DFT results

Crystal & Space group & System & Method & Result \\
\hline
SnGeSe4 & P-3m1 & +3% shear strain between [0001] and [1-100] & PBE+D3(BJ) & DOS within ~0.4 eV of E$_{F}$ 0.263 states/eV per atom; E$_{strain}$ -0.026 meV/atom; σ$_{shear}$ 0.067 GPa \\
ordered In$_{0.5}$Al$_{0.5}$Sb & Cm & - & DFT-LDA & DOS within ~0.4 eV of E$_{F}$ 0.524 states/eV per atom \\
V2TaNbO8 & C2/m & +3% uniaxial strain along [100] & DFT (PBE) & DOS within ~0.4 eV of E$_{F}$ 0.508 states/eV per atom; DOS spin polarization near E$_{F}$ 86.86 %; maximum site-projected spin moment 1.679 Bohr magnetons; E$_{strain}$ 4.112 meV/atom; uniaxial normal stress (compression negative) 4.233 GPa \\
simple cubic elemental tin & - & - & PBEsol+D3(BJ) & DOS within ~0.4 eV of E$_{F}$ 0.526 states/eV per atom \\
NbWTi2O8 & Immm & +3% strain applied along the [100] axis & vdW-DF-cx & DOS within ~0.4 eV of E$_{F}$ 0.580 states/eV per atom; E$_{strain}$ 8.210 meV/atom; uniaxial normal stress (compression negative) 7.509 GPa \\
GeS (germanium(II) sulfide) & P6$_{3}$/mmc & - & rVV10 & DOS within ~0.4 eV of E$_{F}$ 0.104 states/eV per atom; energy difference ΔE vs. the rock salt (B1) structure 84.37 meV/atom \\
BaPb$_{3}$ & R$\bar{3}$m & +2.25% shear strain between [0001] and [11-20] & optB88-vdW & DOS within ~0.4 eV of E$_{F}$ 0.523 states/eV per atom \\
CoAg4 & P-1 & - & revPBE & DOS within ~0.4 eV of E$_{F}$ 0.812 states/eV per atom; maximum site-projected spin moment 1.821 Bohr magnetons \\
FeIn2S4 & Fd-3m & - & r2SCAN meta-GGA & DOS within ~0.4 eV of E$_{F}$ 0.311 states/eV per atom; DOS spin polarization near E$_{F}$ -99.90 %; maximum site-projected spin moment 3.254 Bohr magnetons \\
TaVMo$_{2}$Se$_{8}$ & P$\bar{6}$m2 & - & optB88-vdW & DOS within ~0.4 eV of E$_{F}$ 0.326 states/eV per atom; DOS spin polarization near E$_{F}$ -11.11 %; maximum site-projected spin moment 1.165 Bohr magnetons \\
VCo$_{2}$PdSi$_{2}$ & P2$_{1}$/m & - & DFT-LDA & DOS within ~0.4 eV of E$_{F}$ 0.831 states/eV per atom \\
TiNb$_{5}$N$_{6}$ & P$\bar{6}$m2 & - & DFT (PBEsol) & DOS within ~0.4 eV of E$_{F}$ 0.279 states/eV per atom \\